## OsSnPb (Ima2)
DFT (PBEsol) results
volume: 20.5 Å³/atom

## barium cadmium oxide Ba$_4$CdO$_5$ (I4/m)
rSCAN results
enthalpy of formation: -2.43 eV/atom

## tungsten cobalt iridium silicide W$_2$CoIrSi$_2$ (R-3m)
DFT (PBEsol) results
volume: 15.7 Å³/atom

## TiFeNiZn intermetallic (F-43m), lattice parameters set to TiFeNiAl values
PET-OMat-S (machine-learned potential) results
bulk modulus B: 157 GPa